BaDy2CoO5 (Immm) by r2SCAN+U => ΔHf -3.17 eV/atom
orthorhombic NiSi (Pnma, orthorhombic), wavelength: 555, thickness: 10 by DFT (PBEsol) => smallest principal value of ħω_p 4.88 eV, second-highest principal plasma energy divided by the highest 0.97, reflectivity R(λ = 555 nm) 54 %, negative of the ratio of the real to the imaginary part of the permittivity at 555 nm 0.00, lightness L* 78, a* (+ red, − green) -3